compound  symmetry  method  calculated minimum direct band gap with spin-orbit coupling [eV]
K2SrThTe4  P2/m  r2SCAN+rVV10  1.49
Sb(SO4)F3  P212121  r2SCAN+rVV10  3.85
Ag5SbSe4  Cmc21  r²SCAN  0.45
LiO₉P₃Pb  P1̄, #2  r²SCAN  4.86